β-Si3N4(0001) covered with OH (6.0 nm⁻²) and NH (6.0 nm⁻²), band of the bend of NH bonded to two Si (mixed with the torsion of OH bonded to Si; bend of OH bonded to Si; the lower in wavenumber of 2 such; 9 modes per cell), slab model with a cell area of 1.5 nm²
functional: DFT-PBEsol
remark: such values missed their lab check in r2SCAN+rVV10
ω_harm (intensity-weighted mean): 850 1/cm

dimerized Si(100) slab (2×1 reconstruction, one terminal H per dimer atom), band of the rock of CH2 bonded to C and Si (mixed with the rock of CH2 bonded to two C; one mode per cell) at the reacting site after the step Si-H* + Si(nPr)Cl3 → Si-Si(nPr)Cl2* + HCl, slab model with a cell area of 1.2 nm²
functional: DFT-PBEsol
remark: the product may have lower forms
band position (harmonic approximation): 660 1/cm

amorphous SiO2 with a surface OH density of 4.1 nm⁻², band of the bend of OH bonded to Si (the lower in wavenumber of 2 such; one mode per cell) at the reacting site after the step O-H* + SiMe3(NMe2) → O-SiMe2(NMe2)* + CH4, slab model with a cell area of 1.5 nm²
functional: DFT-PBEsol
remark: such values missed their lab check in r2SCAN+rVV10; one small patch, and a learned potential made the glass; the product may have lower forms
band position (harmonic approximation): 1087 1/cm

hydroxylated α-Al2O3(0001) surface with 15.3 bridging OH groups per nm², band of the bend of OH bonded to two Al (the highest in wavenumber of 4 such; one mode per cell) at the reacting site after the step O-H* + O-MoF5* → (O)2MoF4* + HF (earlier: MoF6 binds at O-H and loses F as HF), slab model with a cell area of 1.4 nm²
functional: r2SCAN+rVV10
remark: such values missed their lab check in r2SCAN+rVV10; the product may have lower forms
band position (harmonic approximation): 1058 1/cm
harmonic wavenumber after deuteration (H → D): 797 1/cm

monoclinic HfO2 (P21/c), C on O's site next to interstitial H, charge +3, at a 3-fold site of O, C1 symmetry, local vibrational mode: the 5th highest of 5, an asymmetric O-C-O stretch
functional: DFT (r2SCAN)
remark: its lab check passed, but had no case like this
harmonic wavenumber ν̃: 888 1/cm
vibrational frequency in the harmonic approximation with the defect's C labelled as ¹³C rather than ¹²C: 867 1/cm

hydroxylated bixbyite In2O3(111), with 3.4 bridging OH per nm², band of the bend of OH bonded to three In (the lower in wavenumber of 2 such; one mode per cell) at the reacting site after the step O-H* + MoO2Cl2 → O-MoO2Cl* + HCl, 1.8 nm² cell
functional: DFT-PBEsol
remark: such values missed their lab check in r2SCAN+rVV10; noisy force constants; the product may have lower forms
band position (harmonic approximation): 545 1/cm

(2×1)-reconstructed Ge(100) surface with each dimer capped by one OH and one H and all OH on the same side of the row, band of the rock of CH3 bonded to Si (mixed with the antisymmetric Si-C stretch of CH3 bonded to Si; the 2nd highest in wavenumber of 3 such; 2 modes per cell) at the reacting site after the step O-H* + SiMe3(NMe2) → O-SiMe3* + HNMe2, slab model with a cell area of 1.3 nm²
functional: rev-vdW-DF2
remark: the product may have lower forms
ω_harm (intensity-weighted mean): 739 1/cm